Calculated properties

Compound  Symmetry  Case  Method  Remark  net magnetization [μB/atom]
FePt2  I4/mmm  (001) surface, 5.7 Å film  r2SCAN  -  1.40
Eu2PBr  R-3m  (11-20) surface, d_slab = 4.2 Å  PBEsol  -  3.50
manganese monogermanide  P6/mmm  (10-10) surface, d_slab = 15.9 Å  r²SCAN+rVV10  -  1.26
Fe5CoAl6  Cmmm  -  r2SCAN  -  0.46
Ti2NbPt3  Imma  (001) surface, d_slab = 17.7 Å  GAM  -  0.00
Ti3Ag3Au  Cmcm  -  PBEsol  -  0.05
Mn4Pt2CuAg  C222  -  HSE06  not the ground state  2.28
Ti3GaO6  R3  -  rVV10  -  0.28
Ba2YOsO6  Fm-3m  -  HSE06  not the ground state  0.30
TlCdCrCl6  P312  (11-20) surface, d_slab = 9.7 Å  r²SCAN+rVV10  -  0.33
VTeI  P21/m  sheet, 2 layers  rSCAN  -  0.67
Fe6Ga2Al  C2/m  (100) surface, d_slab = 7.9 Å  r²SCAN+rVV10  doubtful: the cells may differ in a second way, such as a distortion that only some of them made, so their differences needn't come from the stated change  1.73
dicobalt germanide  Pnma  -  PBEsol  -  0.26
RhCo4  R-3m  (10-11) surface, d_slab = 6.6 Å  optB88-vdW  -  1.52
Fe4Pt3Ni  P4/mmm  -  r2SCAN  -  1.79
NiAgCu3  R3m  (11-20) surface, d_slab = 3.9 Å  PBEsol  -  0.11